Relaxed structures from a DFT study of the ligand transfer F* + Sn(acac)2 → acac* + SnF(acac), which hands acac to a top Al atom (originally bonded to 5 F) on amorphous AlF3

They can include metastable forms and reference structures, such as a clean host or a free molecule. Learned potentials proposed many of the starting structures, and made any amorphous part.

A slab (Al26C10F78H14O4Sn), relaxed in r2SCAN+rVV10 with the first 46 atoms held:
133
Lattice="11.8 0 0 0 11.8 0 0 0 30" pbc="T T F"
F 4.232 4.825 6
F 7.532 1.779 6.13
F 10.342 5.325 6.443
F 2.016 9.974 6.829
F 7.903 9.888 6.899
Al 4.697 4.267 7.444
F 6.122 3.341 7.53
Al 11.364 5.458 7.707
F 3.71 11.646 7.723
Al 7.35 1.844 7.753
F 1.009 4.67 7.779
F 11.747 7.155 7.963
F 8.115 0.281 8.149
F 3.412 3.431 8.271
Al 2.283 10.611 8.316
F 5.844 1.202 8.478
F 8.47 3.032 8.482
Al 7.776 10.323 8.475
F 5.192 5.487 8.572
F 8.336 5.902 8.649
F 10.634 9.55 8.709
F 6.002 10.549 8.81
F 1.229 0.101 8.916
F 10.462 4.67 9.047
F 7.917 8.578 9.028
F 1.334 9.37 9.172
Al 4.735 11.797 9.189
F 10.519 0.716 9.45
Al 11.653 8.364 9.37
F 3.644 1.397 9.634
Al 8.75 4.389 9.651
F 3.485 10.546 9.693
F 10.215 7.314 9.765
F 1.349 2.265 10.023
F 6.98 4.283 10.031
F 1.316 7.132 9.981
Al 8.42 7.184 9.966
Al 3.026 3.008 10.056
Al 0.193 0.911 10.197
F 8.186 10.702 10.195
F 4.612 3.821 10.345
F 2.213 4.594 10.252
F 6.625 6.798 10.317
F 7.722 1.379 10.414
Al 5.566 5.362 10.387
F 4.015 6.357 10.532
F 5.342 0.191 10.866
F 8.838 5.692 10.897
F 9.275 3.351 11.007
F 11.453 9.001 11.118
Al 2.31 6.203 11.169
F 0.518 11.404 11.347
Al 8.423 0.209 11.385
F 8.627 8.222 11.44
F 11.177 1.869 11.511
F 3.241 2.44 11.754
F 0.71 5.889 11.887
F 9.884 11.093 11.886
F 5.321 9.776 12.039
F 5.837 5.061 12.143
F 2.456 7.611 12.283
Al 11.388 10.184 12.44
F 7.112 11.574 12.496
F 3.442 11.677 12.506
F 8.921 1.445 12.616
Al 10.027 2.822 12.563
F 11.088 4.206 12.565
F 3.017 5.171 12.564
F 5.273 7.382 12.616
Al 5.288 11.485 12.578
F 10.2 6.664 12.794
F 7.613 6.575 12.896
F 1.322 1.788 13.006
F 1.093 9.515 13.101
Al 8.864 7.858 13.177
Al 3.135 1.521 13.276
F 4.983 1.277 13.409
Al 11.638 5.702 13.391
F 10.147 9.137 13.378
F 7.422 8.948 13.533
Al 6.04 6.091 13.615
Al 5.513 8.871 13.601
F 8.939 3.872 13.685
F 11.557 11.436 13.806
F 3.755 8.933 13.944
F 10.89 2.139 14.01
F 0.498 7.215 14.021
Al 2.063 8.214 14.007
F 3.251 3.077 14.139
F 1.179 4.725 14.177
F 5.52 10.606 14.191
Al 0.508 1.095 14.437
Al 2.964 4.894 14.382
F 4.737 5.186 14.361
F 2.318 0.628 14.632
F 2.802 6.667 14.645
F 7.111 5.194 14.737
F 10.655 5.289 14.829
F 8.899 7.012 14.837
F 5.876 7.543 14.803
Al 8.881 5.163 14.974
F 1.75 8.917 15.504
F 0.335 1.348 16.062
O 3.089 4.501 16.16
Sn 5.953 2.601 16.258
O 4.36 1.218 16.529
F 8.825 4.557 16.51
H 2.859 10.678 16.545
H 0.388 4.138 16.609
H 0.871 5.833 16.624
C 2.391 4.47 17.227
C 0.958 4.887 17.163
H 2.12 0.281 17.288
C 4.245 0.261 17.376
C 2.931 11.36 17.399
O 7.004 1.344 17.621
O 5.206 3.698 17.898
H 0.519 4.989 18.152
C 5.269 11.635 18.236
C 6.562 0.352 18.301
H 2.804 10.772 18.306
C 2.921 4.048 18.455
C 4.239 3.686 18.734
H 8.447 11.252 18.657
H 5.04 10.799 18.883
C 7.565 11.542 19.23
H 2.232 4.033 19.287
H 7.171 10.679 19.762
H 7.892 0.499 19.946
H 4.938 2.239 20.111
C 4.606 3.281 20.132
H 5.456 3.879 20.466
H 3.782 3.381 20.834

A slab (Al26C10F78H14O4Sn), relaxed in r2SCAN+rVV10 with the first 46 atoms held:
133
Lattice="11.8 0 0 0 11.8 0 0 0 30" pbc="T T F"
F 4.232 4.825 6
F 7.532 1.779 6.13
F 10.342 5.325 6.443
F 2.016 9.974 6.829
F 7.903 9.888 6.899
Al 4.697 4.267 7.444
F 6.122 3.341 7.53
Al 11.364 5.458 7.707
F 3.71 11.646 7.723
Al 7.35 1.844 7.753
F 1.009 4.67 7.779
F 11.747 7.155 7.963
F 8.115 0.281 8.149
F 3.412 3.431 8.271
Al 2.283 10.611 8.316
F 5.844 1.202 8.478
F 8.47 3.032 8.482
Al 7.776 10.323 8.475
F 5.192 5.487 8.572
F 8.336 5.902 8.649
F 10.634 9.55 8.709
F 6.002 10.549 8.81
F 1.229 0.101 8.916
F 10.462 4.67 9.047
F 7.917 8.578 9.028
F 1.334 9.37 9.172
Al 4.735 11.797 9.189
F 10.519 0.716 9.45
Al 11.653 8.364 9.37
F 3.644 1.397 9.634
Al 8.75 4.389 9.651
F 3.485 10.546 9.693
F 10.215 7.314 9.765
F 1.349 2.265 10.023
F 6.98 4.283 10.031
F 1.316 7.132 9.981
Al 8.42 7.184 9.966
Al 3.026 3.008 10.056
Al 0.193 0.911 10.197
F 8.186 10.702 10.195
F 4.612 3.821 10.345
F 2.213 4.594 10.252
F 6.625 6.798 10.317
F 7.722 1.379 10.414
Al 5.566 5.362 10.387
F 4.015 6.357 10.532
F 5.332 0.196 10.873
F 8.837 5.692 10.897
F 9.276 3.353 11.016
F 11.449 8.991 11.117
Al 2.311 6.205 11.161
F 0.509 11.393 11.332
Al 8.429 0.213 11.383
F 8.62 8.217 11.441
F 11.188 1.876 11.51
F 3.238 2.446 11.76
F 0.712 5.896 11.882
F 9.882 11.088 11.879
F 5.339 9.777 12.018
F 5.825 5.051 12.15
F 2.459 7.628 12.249
Al 11.382 10.182 12.428
F 7.119 11.584 12.494
F 3.448 11.671 12.545
F 8.945 1.44 12.619
Al 10.045 2.822 12.573
F 11.087 4.218 12.559
F 3.022 5.18 12.559
F 5.276 7.364 12.617
Al 5.298 11.487 12.587
F 10.196 6.669 12.785
F 7.61 6.56 12.904
F 1.341 1.688 12.995
F 1.105 9.53 13.071
Al 8.86 7.851 13.177
Al 3.15 1.528 13.284
F 4.989 1.29 13.419
Al 11.631 5.718 13.382
F 10.146 9.132 13.373
F 7.424 8.939 13.527
Al 6.041 6.068 13.631
Al 5.524 8.864 13.574
F 8.965 3.855 13.717
F 11.563 11.417 13.793
F 3.765 8.953 13.902
F 10.947 2.148 14.011
F 0.503 7.24 13.997
Al 2.072 8.242 13.961
F 3.234 3.103 14.141
F 1.169 4.757 14.165
F 5.544 10.591 14.172
Al 2.95 4.926 14.373
F 4.728 5.178 14.401
Al 0.523 1.055 14.46
F 2.829 6.706 14.584
F 2.374 0.718 14.721
F 7.111 5.152 14.742
F 10.662 5.312 14.831
F 8.89 7.011 14.836
F 5.874 7.538 14.802
Al 8.885 5.161 14.994
F 1.782 8.94 15.469
F 0.238 1.154 16.084
O 2.867 4.562 16.162
H 0.788 6.391 16.34
H 3.711 9.974 16.465
F 8.859 4.634 16.556
H 5.428 9.611 16.633
O 5.021 0.433 16.669
Sn 4.924 2.549 16.845
H 2.261 6.998 17.036
C 2.061 4.871 17.126
C 1.483 6.246 17.169
C 4.551 9.986 17.165
O 2.937 2.032 17.427
C 4.818 11.387 17.606
H 4.337 9.325 18.002
C 2.035 2.589 18.13
C 1.7 3.953 18.104
H 0.945 6.421 18.098
H 0.646 1.039 18.371
H 0.976 4.288 18.832
O 5.316 2.223 18.916
C 1.266 1.665 19.019
C 4.863 11.681 18.978
H 1.958 1.004 19.544
C 5.139 1.121 19.551
H 0.627 2.194 19.723
H 4.713 10.853 19.656
C 5.247 1.243 21.041
H 6.207 1.696 21.294
H 4.472 1.925 21.396
H 5.149 0.286 21.547

A slab (Al26C10F78H14O4Sn), relaxed in r2SCAN+rVV10 with the first 46 atoms held:
133
Lattice="11.8 0 0 0 11.8 0 0 0 30" pbc="T T F"
F 4.232 4.825 6
F 7.532 1.779 6.13
F 10.342 5.325 6.443
F 2.016 9.974 6.829
F 7.903 9.888 6.899
Al 4.697 4.267 7.444
F 6.122 3.341 7.53
Al 11.364 5.458 7.707
F 3.71 11.646 7.723
Al 7.35 1.844 7.753
F 1.009 4.67 7.779
F 11.747 7.155 7.963
F 8.115 0.281 8.149
F 3.412 3.431 8.271
Al 2.283 10.611 8.316
F 5.844 1.202 8.478
F 8.47 3.032 8.482
Al 7.776 10.323 8.475
F 5.192 5.487 8.572
F 8.336 5.902 8.649
F 10.634 9.55 8.709
F 6.002 10.549 8.81
F 1.229 0.101 8.916
F 10.462 4.67 9.047
F 7.917 8.578 9.028
F 1.334 9.37 9.172
Al 4.735 11.797 9.189
F 10.519 0.716 9.45
Al 11.653 8.364 9.37
F 3.644 1.397 9.634
Al 8.75 4.389 9.651
F 3.485 10.546 9.693
F 10.215 7.314 9.765
F 1.349 2.265 10.023
F 6.98 4.283 10.031
F 1.316 7.132 9.981
Al 8.42 7.184 9.966
Al 3.026 3.008 10.056
Al 0.193 0.911 10.197
F 8.186 10.702 10.195
F 4.612 3.821 10.345
F 2.213 4.594 10.252
F 6.625 6.798 10.317
F 7.722 1.379 10.414
Al 5.566 5.362 10.387
F 4.015 6.357 10.532
F 5.329 0.192 10.875
F 8.838 5.693 10.897
F 9.275 3.355 11.02
F 11.447 8.99 11.114
Al 2.311 6.206 11.162
F 0.51 11.391 11.328
Al 8.429 0.213 11.384
F 8.617 8.22 11.439
F 11.188 1.876 11.511
F 3.234 2.438 11.757
F 0.71 5.898 11.881
F 9.883 11.089 11.878
F 5.338 9.782 12.038
F 5.831 5.057 12.147
F 2.464 7.625 12.257
Al 11.387 10.181 12.423
F 7.12 11.584 12.497
F 8.946 1.442 12.622
Al 10.047 2.824 12.577
F 11.088 4.22 12.562
F 3.007 5.178 12.559
F 5.287 7.377 12.62
Al 5.297 11.492 12.593
F 3.448 11.669 12.562
F 10.197 6.672 12.785
F 7.616 6.556 12.905
F 1.341 1.666 12.995
F 1.104 9.523 13.066
Al 8.861 7.855 13.172
Al 3.153 1.532 13.292
F 4.995 1.293 13.415
Al 11.635 5.724 13.381
F 10.146 9.135 13.369
F 7.428 8.942 13.534
Al 6.044 6.078 13.625
Al 5.523 8.87 13.595
F 8.959 3.86 13.726
F 11.562 11.411 13.792
F 3.768 8.944 13.924
F 10.951 2.151 14.016
F 0.503 7.24 14.001
Al 2.072 8.234 13.975
F 3.229 3.107 14.123
F 1.162 4.756 14.189
F 5.54 10.601 14.193
Al 2.94 4.911 14.373
F 4.725 5.192 14.37
Al 0.524 1.048 14.468
F 2.818 6.7 14.602
F 2.379 0.738 14.741
F 7.106 5.16 14.758
F 10.657 5.301 14.817
F 8.884 7.021 14.83
F 5.88 7.538 14.809
Al 8.881 5.18 14.992
F 1.765 8.971 15.46
H 5.234 3.426 16.009
H 11.456 9.573 16.027
F 0.222 1.104 16.088
H 9.735 9.198 16.135
O 2.867 4.623 16.167
F 8.895 4.687 16.571
C 10.625 9.425 16.724
O 11.065 7.134 16.941
C 4.86 3.625 17.014
C 3.868 4.742 16.991
H 4.342 2.719 17.342
H 10.474 10.332 17.302
H 3.442 8.958 17.352
Sn 0.319 5.416 17.58
O 1.903 6.893 17.611
C 10.979 8.248 17.567
H 5.698 3.827 17.678
C 4.035 5.855 17.79
C 3.14 6.953 17.85
C 3.651 8.311 18.21
H 4.98 5.958 18.306
H 4.714 8.318 18.436
C 11.183 8.411 18.945
H 3.076 8.713 19.046
H 11.027 9.402 19.346
O -0.001 6.19 19.549
C 11.524 7.408 19.848
C 11.594 7.718 21.312
H 11.352 8.755 21.531
H 0.797 7.489 21.677
H 10.906 7.061 21.849

A slab (Al26C5F77H7O2), relaxed in r2SCAN+rVV10 with the first 46 atoms held:
117
Lattice="11.8 0 0 0 11.8 0 0 0 30" pbc="T T F"
F 4.232 4.825 6
F 7.532 1.779 6.13
F 10.342 5.325 6.443
F 2.016 9.974 6.829
F 7.903 9.888 6.899
Al 4.697 4.267 7.444
F 6.122 3.341 7.53
Al 11.364 5.458 7.707
F 3.71 11.646 7.723
Al 7.35 1.844 7.753
F 1.009 4.67 7.779
F 11.747 7.155 7.963
F 8.115 0.281 8.149
F 3.412 3.431 8.271
Al 2.283 10.611 8.316
F 5.844 1.202 8.478
F 8.47 3.032 8.482
Al 7.776 10.323 8.475
F 5.192 5.487 8.572
F 8.336 5.902 8.649
F 10.634 9.55 8.709
F 6.002 10.549 8.81
F 1.229 0.101 8.916
F 10.462 4.67 9.047
F 7.917 8.578 9.028
F 1.334 9.37 9.172
Al 4.735 11.797 9.189
F 10.519 0.716 9.45
Al 11.653 8.364 9.37
F 3.644 1.397 9.634
Al 8.75 4.389 9.651
F 3.485 10.546 9.693
F 10.215 7.314 9.765
F 1.349 2.265 10.023
F 6.98 4.283 10.031
F 1.316 7.132 9.981
Al 8.42 7.184 9.966
Al 3.026 3.008 10.056
Al 0.193 0.911 10.197
F 8.186 10.702 10.195
F 4.612 3.821 10.345
F 2.213 4.594 10.252
F 6.625 6.798 10.317
F 7.722 1.379 10.414
Al 5.566 5.362 10.387
F 4.015 6.357 10.532
F 5.316 0.17 10.885
F 8.84 5.687 10.89
F 9.331 3.338 10.959
Al 2.309 6.221 11.12
F 11.469 8.989 11.112
F 0.521 11.385 11.339
Al 8.428 0.214 11.392
F 8.634 8.196 11.447
F 11.192 1.844 11.524
F 3.247 2.461 11.796
F 0.778 5.863 11.932
F 9.885 11.089 11.899
F 5.306 9.74 12.059
F 5.818 5.029 12.163
F 2.491 7.559 12.316
F 3.111 5.122 12.425
Al 11.391 10.163 12.443
F 7.108 11.567 12.496
F 8.923 1.462 12.607
Al 10.027 2.853 12.558
F 11.217 4.143 12.562
Al 5.287 11.455 12.603
F 3.431 11.666 12.559
F 10.268 6.631 12.744
F 5.272 7.314 12.665
F 7.61 6.523 12.878
F 1.35 1.762 13.04
F 1.097 9.465 13.11
Al 8.89 7.783 13.178
Al 3.154 1.517 13.318
F 4.976 1.272 13.439
Al 11.63 5.661 13.412
F 10.163 9.105 13.359
F 8.979 4.033 13.475
F 7.419 8.894 13.526
Al 5.538 8.819 13.62
Al 6.106 6.028 13.664
F 11.598 11.414 13.805
F 10.896 2.126 14.005
Al 2.068 8.182 14.034
F 3.774 8.858 13.983
Al 3.014 4.901 14.112
F 0.537 7.15 14.052
F 1.271 4.693 14.209
F 5.527 10.566 14.198
F 3.244 3.131 14.254
F 4.742 5.114 14.425
Al 0.499 1.086 14.463
F 2.369 0.72 14.733
F 2.84 6.552 14.675
F 7.144 5.117 14.809
F 8.956 6.958 14.752
F 5.909 7.477 14.833
F 10.702 5.187 14.862
Al 8.917 5.003 15.157
F 1.767 8.839 15.537
O 8.884 3.284 15.798
F 0.259 1.265 16.085
H 9.246 0.874 16.18
O 8.938 5.67 16.852
C 9.153 2.846 16.969
C 9.144 1.365 17.144
H 8.191 1.067 17.59
H 9.945 1.045 17.809
C 9.234 5.072 17.948
C 9.389 3.694 18.055
H 10.21 6.663 18.941
H 9.633 3.261 19.014
C 9.393 5.965 19.134
H 8.488 6.564 19.253
H 9.593 5.41 20.047

A slab (Al26C10F78H14O4Sn), relaxed in r2SCAN+rVV10 with the first 46 atoms held:
133
Lattice="11.8 0 0 0 11.8 0 0 0 30" pbc="T T F"
F 4.232 4.825 6
F 7.532 1.779 6.13
F 10.342 5.325 6.443
F 2.016 9.974 6.829
F 7.903 9.888 6.899
Al 4.697 4.267 7.444
F 6.122 3.341 7.53
Al 11.364 5.458 7.707
F 3.71 11.646 7.723
Al 7.35 1.844 7.753
F 1.009 4.67 7.779
F 11.747 7.155 7.963
F 8.115 0.281 8.149
F 3.412 3.431 8.271
Al 2.283 10.611 8.316
F 5.844 1.202 8.478
F 8.47 3.032 8.482
Al 7.776 10.323 8.475
F 5.192 5.487 8.572
F 8.336 5.902 8.649
F 10.634 9.55 8.709
F 6.002 10.549 8.81
F 1.229 0.101 8.916
F 10.462 4.67 9.047
F 7.917 8.578 9.028
F 1.334 9.37 9.172
Al 4.735 11.797 9.189
F 10.519 0.716 9.45
Al 11.653 8.364 9.37
F 3.644 1.397 9.634
Al 8.75 4.389 9.651
F 3.485 10.546 9.693
F 10.215 7.314 9.765
F 1.349 2.265 10.023
F 6.98 4.283 10.031
F 1.316 7.132 9.981
Al 8.42 7.184 9.966
Al 3.026 3.008 10.056
Al 0.193 0.911 10.197
F 8.186 10.702 10.195
F 4.612 3.821 10.345
F 2.213 4.594 10.252
F 6.625 6.798 10.317
F 7.722 1.379 10.414
Al 5.566 5.362 10.387
F 4.015 6.357 10.532
F 5.332 0.192 10.872
F 8.837 5.693 10.898
F 9.277 3.352 11.014
F 11.45 8.994 11.12
Al 2.31 6.205 11.162
F 0.51 11.394 11.335
Al 8.426 0.211 11.385
F 8.619 8.221 11.441
F 11.188 1.875 11.508
F 3.233 2.444 11.758
F 0.707 5.892 11.876
F 9.882 11.089 11.885
F 5.331 9.781 12.036
F 5.827 5.06 12.147
F 2.458 7.623 12.259
Al 11.387 10.185 12.435
F 7.116 11.581 12.496
F 3.444 11.672 12.547
F 8.939 1.44 12.618
Al 10.045 2.816 12.57
F 11.085 4.215 12.56
F 3.012 5.178 12.558
F 5.272 7.379 12.621
Al 5.293 11.493 12.588
F 10.188 6.666 12.791
F 7.608 6.569 12.904
F 1.339 1.686 12.999
F 1.104 9.526 13.083
Al 8.857 7.861 13.177
Al 3.15 1.531 13.287
F 4.99 1.296 13.402
Al 11.63 5.715 13.377
F 10.145 9.133 13.377
F 7.421 8.946 13.536
Al 6.034 6.084 13.621
Al 5.514 8.875 13.597
F 8.957 3.857 13.705
F 11.568 11.421 13.804
F 3.758 8.946 13.925
F 10.938 2.144 14.009
F 0.5 7.228 13.992
Al 2.068 8.232 13.976
F 3.216 3.112 14.127
F 1.163 4.748 14.175
F 5.531 10.605 14.189
Al 2.941 4.912 14.373
F 4.726 5.176 14.377
Al 0.527 1.063 14.472
F 2.826 6.686 14.596
F 2.386 0.727 14.727
F 7.106 5.15 14.725
F 10.657 5.305 14.827
F 8.884 7.01 14.839
F 5.876 7.537 14.807
Al 8.884 5.165 14.969
F 1.757 8.896 15.489
F 0.271 1.215 16.092
O 2.964 4.517 16.179
H 0.642 5.885 16.328
F 8.831 4.619 16.528
Sn 5.446 3.17 16.6
H 1.919 6.992 16.775
C 1.39 6.09 17.093
C 2.329 4.938 17.222
O 5.485 5.178 17.27
H 6.126 7.693 17.59
H 0.88 6.29 18.032
O 6.92 2.863 18.123
O 4.098 2.637 18.161
C 6.093 5.692 18.275
C 2.451 4.339 18.476
C 5.808 7.146 18.481
H 4.729 7.291 18.567
C 3.2 3.217 18.85
C 7.397 3.695 18.961
H 9.387 3.047 19.147
C 6.977 5.022 19.117
H 1.801 4.738 19.241
H 6.307 7.552 19.357
C 8.519 3.172 19.8
H 7.451 5.603 19.895
H 2.539 1.579 20.009
H 8.264 2.185 20.187
C 2.935 2.582 20.183
H 8.78 3.843 20.615
H 3.878 2.465 20.72
H 2.228 3.146 20.786

A slab (Al26C10F78H14O4Sn), relaxed in r2SCAN+rVV10 with the first 46 atoms held:
133
Lattice="11.8 0 0 0 11.8 0 0 0 30" pbc="T T F"
F 4.232 4.825 6
F 7.532 1.779 6.13
F 10.342 5.325 6.443
F 2.016 9.974 6.829
F 7.903 9.888 6.899
Al 4.697 4.267 7.444
F 6.122 3.341 7.53
Al 11.364 5.458 7.707
F 3.71 11.646 7.723
Al 7.35 1.844 7.753
F 1.009 4.67 7.779
F 11.747 7.155 7.963
F 8.115 0.281 8.149
F 3.412 3.431 8.271
Al 2.283 10.611 8.316
F 5.844 1.202 8.478
F 8.47 3.032 8.482
Al 7.776 10.323 8.475
F 5.192 5.487 8.572
F 8.336 5.902 8.649
F 10.634 9.55 8.709
F 6.002 10.549 8.81
F 1.229 0.101 8.916
F 10.462 4.67 9.047
F 7.917 8.578 9.028
F 1.334 9.37 9.172
Al 4.735 11.797 9.189
F 10.519 0.716 9.45
Al 11.653 8.364 9.37
F 3.644 1.397 9.634
Al 8.75 4.389 9.651
F 3.485 10.546 9.693
F 10.215 7.314 9.765
F 1.349 2.265 10.023
F 6.98 4.283 10.031
F 1.316 7.132 9.981
Al 8.42 7.184 9.966
Al 3.026 3.008 10.056
Al 0.193 0.911 10.197
F 8.186 10.702 10.195
F 4.612 3.821 10.345
F 2.213 4.594 10.252
F 6.625 6.798 10.317
F 7.722 1.379 10.414
Al 5.566 5.362 10.387
F 4.015 6.357 10.532
F 5.332 0.19 10.873
F 8.837 5.692 10.896
F 9.276 3.353 11.017
F 11.45 8.993 11.118
Al 2.309 6.208 11.161
F 0.509 11.394 11.335
Al 8.428 0.211 11.384
F 8.621 8.219 11.442
F 11.187 1.874 11.511
F 3.236 2.44 11.753
F 0.71 5.89 11.882
F 9.883 11.088 11.885
F 5.333 9.776 12.038
F 5.827 5.057 12.148
F 2.457 7.622 12.262
Al 11.386 10.182 12.434
F 7.118 11.579 12.495
F 3.447 11.668 12.547
F 8.941 1.439 12.62
Al 10.043 2.818 12.575
F 11.088 4.212 12.565
F 3.02 5.18 12.552
F 5.275 7.375 12.622
Al 5.297 11.486 12.588
F 10.192 6.664 12.789
F 7.612 6.563 12.902
F 1.343 1.678 12.993
F 1.105 9.526 13.08
Al 8.859 7.855 13.179
Al 3.155 1.527 13.28
F 4.992 1.29 13.405
Al 11.629 5.713 13.382
F 10.147 9.132 13.376
F 7.422 8.941 13.536
Al 6.043 6.08 13.623
Al 5.517 8.869 13.6
F 8.962 3.853 13.717
F 11.57 11.418 13.806
F 3.759 8.943 13.928
F 10.945 2.141 14.014
F 0.497 7.229 13.997
Al 2.066 8.235 13.981
F 3.229 3.111 14.108
F 1.169 4.749 14.176
F 5.533 10.602 14.189
Al 2.95 4.919 14.356
F 4.728 5.186 14.386
Al 0.532 1.06 14.465
F 2.819 6.688 14.599
F 2.391 0.734 14.727
F 7.106 5.154 14.736
F 10.659 5.304 14.835
F 8.889 7.008 14.838
F 5.878 7.533 14.806
Al 8.882 5.16 14.991
F 1.747 8.906 15.488
F 0.285 1.198 16.093
O 2.952 4.502 16.152
H 0.768 6.191 16.294
F 8.831 4.626 16.551
Sn 5.125 3.059 16.744
H 2.175 6.893 17.038
C 2.127 4.764 17.125
C 1.445 6.089 17.143
O 3.435 2.119 17.673
C 1.85 3.841 18.119
O 4.999 4.704 18.086
H 0.868 6.223 18.055
C 2.373 2.537 18.231
H 1.071 0.905 18.345
O 6.131 2.117 18.415
H 1.056 4.102 18.804
C 1.634 1.527 19.047
C 5.129 4.719 19.358
H 5.254 6.828 19.538
H 2.337 0.885 19.577
C 6.114 2.455 19.64
H 0.931 1.989 19.737
H 3.652 6.166 19.805
C 4.714 6.003 20.005
C 5.614 3.667 20.137
H 7.693 1.172 20.236
H 6.088 0.546 20.559
C 6.698 1.451 20.587
H 4.887 6.008 21.079
H 5.668 3.827 21.204
H 6.755 1.819 21.609

A slab (Al26C5F77H7O2), relaxed in r2SCAN+rVV10 with the first 46 atoms held:
117
Lattice="11.8 0 0 0 11.8 0 0 0 30" pbc="T T F"
F 4.232 4.825 6
F 7.532 1.779 6.13
F 10.342 5.325 6.443
F 2.016 9.974 6.829
F 7.903 9.888 6.899
Al 4.697 4.267 7.444
F 6.122 3.341 7.53
Al 11.364 5.458 7.707
F 3.71 11.646 7.723
Al 7.35 1.844 7.753
F 1.009 4.67 7.779
F 11.747 7.155 7.963
F 8.115 0.281 8.149
F 3.412 3.431 8.271
Al 2.283 10.611 8.316
F 5.844 1.202 8.478
F 8.47 3.032 8.482
Al 7.776 10.323 8.475
F 5.192 5.487 8.572
F 8.336 5.902 8.649
F 10.634 9.55 8.709
F 6.002 10.549 8.81
F 1.229 0.101 8.916
F 10.462 4.67 9.047
F 7.917 8.578 9.028
F 1.334 9.37 9.172
Al 4.735 11.797 9.189
F 10.519 0.716 9.45
Al 11.653 8.364 9.37
F 3.644 1.397 9.634
Al 8.75 4.389 9.651
F 3.485 10.546 9.693
F 10.215 7.314 9.765
F 1.349 2.265 10.023
F 6.98 4.283 10.031
F 1.316 7.132 9.981
Al 8.42 7.184 9.966
Al 3.026 3.008 10.056
Al 0.193 0.911 10.197
F 8.186 10.702 10.195
F 4.612 3.821 10.345
F 2.213 4.594 10.252
F 6.625 6.798 10.317
F 7.722 1.379 10.414
Al 5.566 5.362 10.387
F 4.015 6.357 10.532
F 5.311 0.174 10.883
F 9.33 3.311 10.943
F 8.829 5.684 10.909
Al 2.284 6.214 11.132
F 11.513 8.997 11.083
F 0.603 11.399 11.315
Al 8.426 0.201 11.376
F 11.228 1.849 11.52
F 8.59 8.179 11.47
F 3.249 2.479 11.798
F 9.96 11.141 11.767
F 0.727 5.889 11.961
F 5.229 9.749 12.066
F 5.887 5.065 12.165
F 2.475 7.542 12.339
F 3.065 5.122 12.436
Al 11.449 10.216 12.37
Al 10.045 2.787 12.526
F 11.098 4.195 12.544
F 7.098 11.558 12.482
F 8.966 1.387 12.598
Al 5.27 11.464 12.603
F 3.417 11.693 12.558
F 5.342 7.317 12.672
F 10.196 6.723 12.854
F 1.362 1.778 13.045
F 1.113 9.467 13.087
F 7.74 6.566 13.186
Al 8.89 7.966 13.243
F 10.195 9.248 13.224
Al 3.157 1.54 13.323
F 4.974 1.292 13.432
Al 11.53 5.68 13.439
F 8.878 3.76 13.482
F 7.346 9.002 13.459
Al 5.511 8.828 13.625
Al 6.132 6.017 13.706
F 11.632 11.444 13.74
F 10.936 2.148 13.994
Al 2.03 8.179 14.043
F 3.756 8.811 14.019
Al 2.95 4.92 14.128
F 0.473 7.155 14.098
F 1.187 4.705 14.22
F 5.474 10.582 14.201
F 3.213 3.163 14.265
F 4.684 5.179 14.408
Al 0.511 1.089 14.471
F 2.385 0.749 14.745
F 7.067 4.849 14.702
F 2.755 6.556 14.721
F 10.466 5.142 14.804
F 5.926 7.482 14.856
O 9.093 7.753 15.019
Al 8.783 4.447 15.175
H 9.568 10.298 15.399
F 1.689 8.882 15.522
H 11.17 9.605 15.718
F 8.903 2.98 15.929
F 0.238 1.14 16.09
C 9.579 8.267 16.086
C 10.132 9.652 16.07
O 8.589 5.572 16.527
H 10.149 10.084 17.068
C 9.622 7.543 17.283
C 9.145 6.249 17.458
H 10.043 8.041 18.144
H 9.686 4.609 18.683
C 9.21 5.586 18.795
H 8.192 5.397 19.143
H 9.741 6.182 19.533
